First-principles data

optB88-vdW//rev-vdW-DF2 predicts that bond cleavage in N(CH$_{3}$)$_{2}$* yielding CH$_{3}$NCH$_{2}$* and H* on the Co/Si-terminated (100) facet of CoSi decorated with Si adatoms at 12.8 nm⁻² (cell cross-section 1.17 nm^2) (remark: the same calculation in rev-vdW-DF2 missed its lab check on clean surfaces' barriers; the surface itself rearranges; the barrier may be too high, as the path starts above the reactants' lowest state) has an E$_{a}$ of the reverse step, with the products adsorbed apart as the reference of 1.39 eV.
r²SCAN+rVV10//rev-vdW-DF2 gives the surface reaction Si$_{3}$H$_{8}$* + I* ⟶ SiH$_{3}$SiH$_{2}$SiH$_{2}$* + HI* over Si-terminated Mo$_{3}$Si(110) with 5.9 nm⁻² of preadsorbed I (cell cross-section 1.35 nm^2) (remark: the same calculation in rev-vdW-DF2 missed its lab check on clean surfaces' barriers; the layer rearranges into a higher form than its reference, and a lower one may exist) an E$_{a}$ of the reverse step, with the products adsorbed apart as the reference of 1.64 eV.
rev-vdW-DF2 gives the reaction SiHCl3* → SiHCl2* + Cl* on Ni-terminated δ-Ni2Si(100) (axes b < a < c) precovered with 5.7 Cl per nm² (1.05 nm² cell) (remark: this method missed its lab check on clean surfaces' barriers; the layer rearranges into a higher form than its reference, and a lower one may exist; the barrier may be too high, as the path starts above the reactants' lowest state) an E$_{a}$ of the reverse step, with the products adsorbed apart as the reference of 1.21 eV.
optB88-vdW//rev-vdW-DF2 gives CH$_{3}$CH(CH$_{2}$)CH$_{3}$* → CH$_{3}$C(CH$_{2}$)CH$_{3}$* + H* on Al-terminated θ-CuAl$_{2}$(001) with 8.2 N/nm² preadsorbed (cell cross-section 1.46 nm^2) (remark: the same calculation in rev-vdW-DF2 missed its lab check on clean surfaces' barriers; the surface itself rearranges; the layer rearranges into a higher form than its reference, and a lower one may exist; the layer rearranges into a lower form than its reference; the layer has a lower arrangement that the search missed; the search may have missed a lower arrangement of the layer; may include a further rebuilding of the surface) an E$_{a}$ of the reverse step, with the products adsorbed apart as the reference of 1.15 eV.
optB88-vdW//rev-vdW-DF2 predicts that the reaction HI* → H* + I* on Ru/Si-terminated CsCl-type RuSi(110) precovered with 5.1 I per nm² (cell cross-section 0.97 nm^2) (remark: the same calculation in rev-vdW-DF2 missed its lab check on clean surfaces' barriers; the layer rearranges into a higher form than its reference, and a lower one may exist) has an E$_{a}$ of the reverse step, with the products adsorbed apart as the reference of 0.61 eV.
r²SCAN+rVV10//rev-vdW-DF2 gives MoF$_{6}$* dissociation to MoF$_{5}$* + F* on F/Mo(110) with an initial coverage of 10.7 F atoms/nm² (cell cross-section 1.12 nm^2) (remark: the same calculation in rev-vdW-DF2 missed its lab check on clean surfaces' barriers; the layer rearranges into a higher form than its reference, and a lower one may exist; an adsorbed state may be short-lived; it may split as it lands; the layer has a lower arrangement that the search missed; DFT didn't follow the whole path) an E$_{a}$ of the reverse step, with the products adsorbed apart as the reference of 1.45 eV.
rev-vdW-DF2 gives the reaction SiF* → F* + Si* on Si-terminated tetragonal WSi2(112) precovered with 12.1 O per nm² (cell cross-section 1.24 nm^2) (remark: this method missed its lab check on clean surfaces' barriers; the surface itself rearranges; the layer rearranges into a higher form than its reference, and a lower one may exist; may include a further rebuilding of the surface) an E$_{a}$ of the reverse step, with the products adsorbed apart as the reference of 1.18 eV and a change in transition-state energy from the clean surface, with both energies relative to the gas of 0.40 eV.
rev-vdW-DF2 predicts that the cleavage of H$_{2}$O$_{2}$* into OOH* and H* on the (111) face of iridium predosed with 2.5 Me-amd per square nanometre (1.61 nm² cell, Me-amd: N,N'-dimethylacetamidinate) (remark: this method missed its lab check on clean surfaces' barriers; an adsorbed state may be short-lived) has an E$_{a}$ of the reverse step, with the products adsorbed apart as the reference of 0.54 eV.